DFT results

BaMnAsF (P4/nmm), (113) surface; r2SCAN (remark: perhaps lowered by a distortion); γ_surf 0.87 J m-2
elpasolite GaNaRb₂F₆; HSE06; HSE06 lattice thermal conductivity in the a direction at 300 K from the phonon BTE 2.02 W m-1 K-1; lattice contribution to the thermal conductivity along b at 300 K (Boltzmann transport, HSE06 hybrid functional) 2.02 W m-1 K-1; c-axis κl at T = 300 K obtained by solving the BTE at the HSE06 level 2.02 W m-1 K-1; cutoff MFP giving half of the total lattice thermal conductivity at 300 K by the BTE with the HSE06 hybrid functional 19.1 nm; mean lattice contribution to the thermal conductivity at 300 K with all elements monoisotopic (Boltzmann equation, HSE06) 2.02 W m-1 K-1; 4ph share of the total scattering rate of heat-carrying phonons at 300 K (HSE06 phonon BTE) 24.0 %
K₄GeSe₄ (#218); r²SCAN+rVV10; B0 22 GPa
MgHgSn2P4 (I-4), (101) surface; r²SCAN+rVV10 (remark: may be polar); γ_surf 0.88 J m-2
Zr4MoC4 (I4/m); r2SCAN; r2SCAN superconducting gap anisotropy on the Fermi surface 78 %; intrinsic coherence length ξ0 from r²SCAN 250 nm; clean-limit London penetration depth (r2SCAN) 62 nm; λep⟨(ħω)²⟩ with the r²SCAN functional 854 meV²; α²F-weighted log-average phonon energy from r2SCAN 30.9 meV
Ta₂Ni₂Mg₂O₉ (#165); Boltzmann equation in r²SCAN+U; off-diagonal share of the phonon thermal conductivity at 300 K in an r2SCAN+U BTE calculation 5.44 %; mean relative phonon linewidth at 300 K (BTE, r2SCAN+U) 1.90 %
V₂CAs MAX phase, (10-10)-oriented surface; r2SCAN; work function Φ 4.67 eV
GaNbO4 (C2/m); Boltzmann equation in r²SCAN; relative coherence contribution to the lattice thermal conductivity at 300 K (BTE, r2SCAN) 6.12 %; highest-to-lowest directional ratio of lattice thermal conductivity κl at 300 K obtained by solving the BTE with r2SCAN force constants 1.51; minimum over directions of the lattice thermal conductivity κl at 300 K from r2SCAN Boltzmann transport 7.39 W m-1 K-1; ⟨Γ/ω⟩ (phonon BTE, r2SCAN, 300 K) 2.39 %; average lattice thermal conductivity at 300 K from the Boltzmann transport equation with r2SCAN 8.82 W m-1 K-1; average lattice thermal conductivity at 300 K for a grain size of 20 nm (r2SCAN) 3.57 W m-1 K-1